Simulation summary

[DFT-LDA] ordered Rb0.8K0.2H (R-3m), biaxial ε_∥ = -2%, (0001) plane: mean atomic volume = 23.0 Å³/atom
[PET-OMat-S (machine-learned potential)] Ti2Pt2NiCuAl2 (P-4m2): lowest Γ-point phonon frequency excluding acoustic modes (imaginary reported as negative) = -36.44 cm-1
[r2SCAN meta-GGA] K2NiF4-type Ba2SnO4, uniaxially strained by +4.5% along [100], zero transverse strain: average nearest-neighbor distance = 2.254 angstrom, minimum first-shell distance around Sn = 2.064 angstrom, maximum distance from Sn to its first-shell neighbors = 2.174 angstrom
[MS-B86bl] ilmenite-type ZnTiO3 (R-3), uniaxially strained by +2.25% along [0001], zero transverse strain: calculated minimum direct energy gap = 3.297 eV; vs observed: unstrained ZnTiO3 (R-3): band gap = 3.1 eV
[HSE06 hybrid DFT] CsRbNa2ZrTiO6 (Amm2): mean atomic volume = 16.5 Å³/atom
[PET-OMat-S (machine-learned potential)] ScTaAl4 (F-43m): mean atomic volume = 16.8 Å³/atom
[r2SCAN meta-GGA] Al3B2P5 (Imm2): mean atomic volume = 16.7 Å³/atom
[r2SCAN meta-GGA] Cd3STe2 (C2): mean atomic volume = 28.3 Å³/atom
[PET-OMat-S (machine-learned potential)] Na2GeBr3Cl (Amm2) (remark: doubtful: the cell and its end members may not have kept one structure): mixing enthalpy with respect to Cmmm Na2GeBr4 and Cmmm Na2GeCl4 = 6.510 meV atom⁻¹
[Stillinger-Weber (force field)] CdHgZn2Te4 (P-42m): elastic tensor component C44 = 19.76 GPa, VRH Poisson's ratio = 0.329, polycrystalline longitudinal sound velocity = 3.353 km s⁻¹, S-wave velocity of the polycrystalline material = 1.692 km s⁻¹, Debye characteristic temperature from elastic data = 179.8 K
[r2SCAN meta-GGA] CsK2ScP2O8 (P-3m1), under uniaxial strain of +2.4% in the [11-20] direction: lowest Γ-point phonon frequency excluding acoustic modes (imaginary reported as negative) = 62.11 cm-1, mean high-frequency relative permittivity = 2.851, long-wavelength refractive index n_∞ averaged over polarisation directions = 1.688
[HSE06 hybrid DFT] GaGeP (P3m1) (remark: without LO-TO splitting): highest phonon wavenumber at q = 0 (without LO–TO splitting) = 384 cm-1
[r²SCAN+rVV10] TiHfPtSe6 (P312): mean atomic volume = 23.5 Å³/atom
[HSE06 hybrid DFT] Ti4W (R-3m): heat of formation = 0.09 eV/atom
[HSE06 hybrid DFT] chalcopyrite AgGaS2 (I-42d), under uniaxial strain of -1.5% in the [001] direction: calculated minimum direct energy gap = 2.256 eV, energy relative to the unstrained structure = 0.521 meV atom⁻¹, applied uniaxial stress (σ > 0 for tension) = -0.506 GPa; vs observed: unstrained AgGaS2 (chalcopyrite, I-42d): band gap = 2.68 eV
[PET-MAD-S 1.6 (machine-learned potential)] TiRuRhIn (F-43m): heat of formation = -0.67 eV/atom